Crystal	Space group	Theory	Cell volume per atom [Å³/atom]
CaMgCu10	Pmmm	r2SCAN	14
PdZn3	I4/mmm	r2SCAN	14
Na2Mg3H8	C2/m	r2SCAN	12
La3RuSn	Pm	r2SCAN	31